Calculated properties

- polar orthorhombic (Pca21) Hf0.5Zr0.5O2 with Be on 3.12% of the cation sites and compensating vacancies on 1.56% of the O sites, (111) film at -2% biaxial strain, one quasi-random Zr16Hf15BeO63 cell, uniform polarization reversal with the polar and spacer layers swapping roles: PBEsol (remark: not checked against measurements) switching barrier 37.0 meV per formula unit, energy of the reversed state relative to the start, with the dopants left in place 15.8 meV per formula unit, spontaneous polarization (half the charge switched along c) 52.1 μC/cm²
- oxygen-doped wurtzite AlN (6.25% of the anion sites) with 2.08% compensating cation vacancies, (0001) film at -2% biaxial strain, Al47N45O3 cell, lowest unconstrained path found for polarization reversal in 48 formula units: r2SCAN (remark: not checked against measurements) switching barrier 87.4 meV per formula unit
- polar orthorhombic (Pca21) ZrO2 with Al on 6.25% of the cation sites and compensating vacancies on 1.56% of the O sites, with the dopants filling adjacent cation planes in turn, normal to the polar phase's b axis, stress-free Zr30Al2O63 supercell, lowest-barrier unconstrained polarization reversal pathway found in 32 f.u.: HSE06 on r2SCAN+rVV10 geometries (remark: not checked against measurements) switching barrier 7.2 meV per formula unit
- aluminum- and gadolinium-doped Pca2_1 Hf0.5Zr0.5O2 with the two dopants on 6.25% and 6.25% of the cation sites respectively and 3.12% of the O sites vacant for charge compensation, unstressed, one Hf14Zr14Al2Gd2O62 SQS, uniform polarization inversion, SA-type oxygen displacement across the cation planes, Pbcm structure on the path: PBEsol (remark: not checked against measurements) switching barrier 147.1 meV per formula unit, energy of the reversed state relative to the start, with the dopants left in place 7.0 meV per formula unit, spontaneous polarization (half the charge switched along c) 76.7 μC/cm²
- Ce-substituted Pca2₁ HfO2, 6.25% of cation sites, uniform switching with polar-spacer interchange, (001) film, ε_biax = +3%, one quasirandom Hf30Ce2O64 cell: LDA (remark: not checked against measurements) switching barrier 12.8 meV per formula unit, energy of the reversed state relative to the start, with the dopants left in place 0.0 meV per formula unit, spontaneous polarization (half the charge switched along c) 44.4 μC/cm²
- wurtzite GaN alloyed with Ca and Nb at 16.7% and 8.33% of the cation sites, respectively, stress-free, single Ga36Ca8Nb4N48 special quasirandom structure, lowest-barrier path found without constraints for polarization reversal in 48 formula units: HSE06 on r2SCAN+rVV10 geometries (remark: not checked against measurements) switching barrier 79.5 meV per formula unit
- wurtzite GaN with Be on 8.33% of the cation sites and Zr on 8.33% of the cation sites, stress-free, one quasi-random Ga40Be4Zr4N48 cell, lowest unconstrained path found for polarization reversal in 48 formula units: LDA (remark: not checked against measurements) switching barrier 102.7 meV per formula unit
- polar o-HfO2 with 6.25% of the cations replaced by In and 1.56% of the O sites left vacant as compensation, (111) epitaxial film, biaxial strain of -2%, alloy modelled by one Hf30In2O63 SQS, spatially uniform switching via a tetragonal structure: HSE06 on r2SCAN+rVV10 geometries (remark: not checked against measurements; the tetragonal structure is distorted) switching barrier 35.1 meV per formula unit
- wurtzite ZnO with Y on 4.17% of the cation sites and compensating vacancies on 2.08% of the cation sites, stress-free, one quasi-random Zn45Y2O48 cell, uniform polarization reversal through the layered hexagonal structure: LDA (remark: not checked against measurements; includes an atom's hop to another site) switching barrier 125.1 meV per formula unit, energy of the reversed state relative to the start, with the dopants left in place 2.2 meV per formula unit
- polar o-ZrO2 with 6.25% of the cations replaced by Ga and 1.56% of the O sites left vacant as compensation, uniform cation-plane-crossing switching path through Pbcm (oxygen crosses), (111) film, ε_biax = 0%, one quasirandom Zr30Ga2O63 cell: HSE06 on r2SCAN+rVV10 geometries (remark: not checked against measurements) switching barrier 159.1 meV per formula unit
- polar Pca2₁ Hf0.5Zr0.5O2 with anion-site N at 3.12% and charge-compensating O vacancies at 1.56% of the O sites, uniform switching with polar-spacer interchange, (001) film, ε_biax = 0%, one quasirandom Hf16Zr16O61N2 cell: LDA (remark: not checked against measurements) switching barrier 64.4 meV per formula unit, energy of the reversed state relative to the start, with the dopants left in place 36.6 meV per formula unit, spontaneous polarization (half the charge switched along c) 54.1 μC/cm²
- polar o-HfO2 with 12.5% of the cations replaced by Pr and 3.12% of the O sites left vacant as compensation, unstressed, one Hf28Pr4O62 SQS, uniform polarization inversion, SA-type oxygen displacement across the cation planes, Pbcm structure on the path: HSE06 on r2SCAN+rVV10 geometries (remark: not checked against measurements; the polar phase is strongly distorted; includes an atom's hop to another site) switching barrier 211.7 meV per formula unit
- wurtzite ZnO with Cd on 8.33% of the cation sites, (0001) film at +1% biaxial strain, one quasi-random Zn44Cd4O48 cell, lowest unconstrained path found for polarization reversal in 48 formula units: HSE06 on r2SCAN+rVV10 geometries (remark: not checked against measurements) switching barrier 53.1 meV per formula unit
- wurtzite GaN alloyed with Ca and Ti at 16.7% and 16.7% of the cation sites, respectively, (0001) film, biaxial strain ε = 0%, one Ga32Ca8Ti8N48 quasirandom cell, lowest-lying unconstrained +P to −P path found, 48 f.u.: LDA (remark: not checked against measurements) switching barrier 71.2 meV per formula unit
- wurtzite Zn0.67Mg0.33O with Ga on 4.17% of the cation sites and compensating vacancies on 2.08% of the cation sites, stress-free, one quasi-random Zn29Mg16Ga2O48 cell, uniform polarization reversal through the layered hexagonal structure: HSE06 on r2SCAN+rVV10 geometries (remark: not checked against measurements) switching barrier 56.4 meV per formula unit
- wurtzite AlN alloyed with Ca and Ti at 8.33% and 8.33% of the cation sites, respectively, (0001) film, biaxial strain ε = -3%, one Al40Ca4Ti4N48 quasirandom cell, lowest-lying unconstrained +P to −P path found, 48 f.u.: LDA (remark: not checked against measurements) switching barrier 90.7 meV per formula unit